The neutral Cu_Ni defect in orthorhombic Al4CuNiCo2 in Amm2 (32-atom cell, μ_i = μ_i(pure element)) was studied in r2SCAN+rVV10 (remark: doubtful: it includes the strain energy of another functional's geometry), where its formation energy equals 0.82 eV.
A neutral O interstitial in Fr2AgSbCl6 in Fm-3m (30-atom cell, from the pure elements) was studied in HSE06 (remark: doubtful: it includes the strain energy of another functional's geometry), where its formation energy equals 2.79 eV.
A neutral La vacancy in MgLa2Ni4Ge3 in P-4m2 (30-atom cell, from the pure elements) was studied in r2SCAN+rVV10, where its formation energy equals 4.45 eV.
A neutral Zr vacancy (12-fold site) in Sc3ZrO in Cm (30-atom cell, from the pure elements) was studied in r2SCAN, where its formation energy equals 2.22 eV.
The neutral Zn_i defect in tetragonal Ga3InZn4La2 in P-4m2 (30-atom cell, μ_i = μ_i(pure element)) was studied in BEEF-vdW (remark: doubtful: it includes the strain energy of another functional's geometry), where its formation energy equals 2.28 eV.
Within PBEsol, the neutral V_Zn defect (site 1 of 4) in trigonal Zn2HgS2Se in P3m1 (36-atom cell, μ_i = μ_i(pure element)) is found to have a formation energy of 2.97 eV.
The neutral Ag_i defect in triclinic AlAg7 in P-1 (Ag-rich limit, 24-atom supercell) was studied in SevenNet-l3i5 (machine-learned potential), where its formation energy equals 1.80 eV.
Within r2SCAN, the neutral V_Ba defect (next to 10 Ba and 2 Ca) in cubic CaBa7 in Fm-3m (Ba-rich limit, 32-atom supercell) is found to have a formation energy of 1.03 eV.
The neutral Co_Ni defect in tetragonal Ni2CoMgC in P4/mmm (30-atom cell, μ_i = μ_i(pure element)) was studied in MACE-MPA-0 (machine-learned potential), where its formation energy equals 0.18 eV.
The neutral He_i defect in tetragonal Ag2LaO4 in I4_1/a (28-atom cell, μ_i = μ_i(pure element)) was studied in MACE-MPA-0 (machine-learned potential), where its formation energy equals 0.78 eV.
The neutral V_N defect (site 4 of 5) in monoclinic Al3Ga3N5P in Pm (24-atom cell, μ_i = μ_i(pure element)) was studied in optB86b-vdW (remark: doubtful: it includes the strain energy of another functional's geometry), where its formation energy equals 3.23 eV.
The neutral Pd_Ag defect (next to 4 Ag and 8 Pd) in monoclinic SnAg5Pd6 in P2/m (24-atom cell, μ_i = μ_i(pure element)) was studied in PBEsol, where its formation energy equals 0.22 eV.
The neutral V_Ni defect (site 3 of 4) in tetragonal Zn2Ni9Ti in P4/mmm (48-atom cell, μ_i = μ_i(pure element)) was studied in SevenNet-0 (machine-learned potential), where its formation energy equals 1.07 eV.
Within HSE06, the neutral V_Sn defect (site 1 of 2) in orthorhombic Sn3SiO8 in Immm (36-atom cell, μ_i = μ_i(pure element)) (remark: doubtful: it includes the strain energy of another functional's geometry) is found to have a formation energy of 12.97 eV.
The neutral V_S defect (site 2 of 4) in a sheet of Ti2Hf3S4Se6 (30-atom cell, μ_i = μ_i(pure element)) was studied in rev-vdW-DF2 (remark: doubtful: it includes the strain energy of another functional's geometry), where its formation energy equals 3.07 eV.
The neutral V_Se defect (site 6 of 6) in monoclinic Zn2CdMg3Se6 in Cm (36-atom cell, μ_i = μ_i(pure element)) was studied in PBEsol, where its formation energy equals 3.63 eV.
Within MS-B86bl, the neutral Vac_Ir defect (site 1 of 2) in hexagonal Ir6CrV in P-6m2 (24-atom cell, μ_i = μ_i(pure element)) (remark: doubtful: it includes the strain energy of another functional's geometry) is found to have a formation energy of 3.11 eV.
Within mBEEF, the neutral V_C defect (next to 1 Ta and 5 Ti) in monoclinic Ta3Ti5C4 in Cm (24-atom cell, μ_i = μ_i(pure element)) (remark: doubtful: it includes the strain energy of another functional's geometry) is found to have a formation energy of 2.78 eV.
The neutral O_i defect in tetragonal K2RbCsOI2 in I4mm (35-atom cell, μ_i = μ_i(pure element)) was studied in LDA (remark: doubtful: it includes the strain energy of another functional's geometry), where its formation energy equals -1.27 eV.
A neutral In vacancy (site 4 of 4) in In4Se3S in R3m (32-atom cell, from the pure elements) was studied in rVV10, where its formation energy equals 2.30 eV.
The neutral V_Sc defect (next to 12 Co, 3 Sc and 1 Zr) in rhombohedral Co8ZrSc3 in R3m (36-atom cell, μ_i = μ_i(pure element)) was studied in HSE06 (remark: doubtful: it includes the strain energy of another functional's geometry), where its formation energy equals -16.04 eV.
A neutral Na-on-Au antisite in NaAu3TiTe4 in P-43m (36-atom cell, from the pure elements) was studied in rev-vdW-DF2 (remark: doubtful: it includes the strain energy of another functional's geometry), where its formation energy equals -1.01 eV.
The neutral V_Se defect (site 3 of 3) in trigonal Zn3HgSe3Te in P3m1 (32-atom cell, μ_i = μ_i(pure element)) was studied in MACE-MPA-0 (machine-learned potential), where its formation energy equals 3.76 eV.
The neutral Li_i defect in tetragonal Al2InNP2 in I-4m2 (30-atom cell, μ_i = μ_i(pure element)) was studied in r2SCAN, where its formation energy equals 0.17 eV.
Within PBEsol, the neutral V_S defect (site 2 of 5) in monoclinic Sn2W2S7Se in Cm (36-atom cell, μ_i = μ_i(pure element)) is found to have a formation energy of 1.00 eV.
The neutral V_As defect in tetragonal Al3InAs2Sb2 in P-4m2 (32-atom cell, μ_i = μ_i(pure element)) was studied in HSE06 (remark: doubtful: it includes the strain energy of another functional's geometry), where its formation energy equals 3.61 eV.
The neutral V_Se defect in rhombohedral Y8As4PSe3 in R-3m (32-atom cell, μ_i = μ_i(pure element)) was studied in LDA (remark: doubtful: it includes the strain energy of another functional's geometry), where its formation energy equals 4.71 eV.
The neutral V_Ni defect (site 3 of 4) in tetragonal Ni9PdHf2 in P4/mmm (48-atom cell, μ_i = μ_i(pure element)) was studied in PBEsol, where its formation energy equals 1.59 eV.
Within PET-MAD-S 1.6 (machine-learned potential), the neutral V_Ti defect (7-fold site) in hexagonal Sn4Ti5 in P6_3/mcm (Ti-rich limit, 36-atom supercell) is found to have a formation energy of 1.34 eV.
A neutral Zn interstitial in La2Zn4Ga3Sn in P-4m2 (30-atom cell, from the pure elements) was studied in SevenNet-0 (machine-learned potential) (remark: doubtful), where its formation energy equals 1.02 eV.
The neutral Cd_Hg defect in orthorhombic Zn2HgCdTe4 in Amm2 (32-atom cell, μ_i = μ_i(pure element)) was studied in r2SCAN+rVV10, where its formation energy equals -0.71 eV.
A neutral Nb-on-Pd antisite in NbPdGe in P-62m (27-atom cell, from the pure elements) was studied in r2SCAN+SOC (remark: doubtful: it includes the strain energy of another functional's geometry), where its formation energy equals -0.20 eV.